Simulation summary

CuSi2Zr (P4/nmm), (100) slab, 5.5 Å film by PBE (remark: doubtful) → DOS within ~0.2 eV of E_F 0.545 states/eV per atom
Cs3H4Rb (Pm-3m) by PBEsol → K_0 11 GPa
GaInO3 (R-3) by PBEsol → ω_max(Γ) of the simulation cell 630.7 1/cm
LaO8Si2Ta (I-4m2), (100) slab, 10.3 Å film by SevenNet-0+D3(BJ) (machine-learned potential) → surface energy γ 0.7 J m⁻²
B3 magnesium selenide, (110) slab, 6.3 Å film by r2SCAN → surface energy γ 0.6 J m⁻²
Ag3Pt (Pm-3m) by PBE → ρ 12.62 g/cc, average nearest-neighbor distance 2.889 Å, unit-cell parameter a 4.086 Å, average distance between Pt and its 12 nearest neighbours 2.889 Å, average distance between Ag and its 12 nearest neighbours 2.889 Å
KNaTaNbO6 (Pmm2) by vdW-DF2 → electron effective mass m* 0.42 m_0
rubidium hexafluoroantimonate (R-3) by PBEsol → E_form -2.6 eV per atom
MoO8TeZr (P3m1) by HSE06 (remark: doubtful: it includes the strain energy of another functional's geometry) → energy of mixing ΔE_mix (reference states: ZrMo2O8 and ZrTe2O8, both in space group P-3m1) -0.189 meV/atom
BiNbO8Si2 (I-4m2), (100) slab, 3.4 Å film by PBE0@PBE → calculated minimum direct energy gap 3.801 eV
C2Fe3 (I4/mmm), (110) slab, 6.0 Å film by SevenNet-l3i5 (machine-learned potential) → surface energy γ 0.9 J m⁻²
boron subarsenide (R-3m), Si at the As position (SiAs), 1 in 4 by r2SCAN (remark: doubtful: it includes the strain energy of another functional's geometry) → substitution energy E_sub 1.8 eV
wurtzite GaN (P63mc) by PBE → unit-cell parameter a 3.217 Å, c 5.240 Å; vs measured: a = 3.189, c = 5.186 Å (wurtzite, single crystal, 5e+19 carriers per cm³, 298 K, high-pressure grown platelets)
Co3NiSi4 (R3), neutral vacant Si site (VSi) (next to 6 Co, 1 Ni and 6 Si), 32-atom cell by r2SCAN (remark: doubtful: the average over energy may be far from the value at the Fermi level itself, and can even change the other way) → DOS within ~0.4 eV of E_F 0.329 states/eV per atom
Hf5N7TiZr (R3m) by PET-OMat-S (machine-learned potential) → single-crystal elastic constant C44 167.4 GPa, Poisson's ratio from the Hill-averaged bulk and shear moduli 0.265
In9AlGa2Te3Se9 (P31m) by PBE+D3(BJ) → ρ 5.446 g/cc, average nearest-neighbor distance 2.636 Å, unit-cell parameter a 6.975 Å, c 16.60 Å, average distance between Ga and its 4 nearest neighbours 2.587 Å, average distance between Al and its 4 nearest neighbours 2.539 Å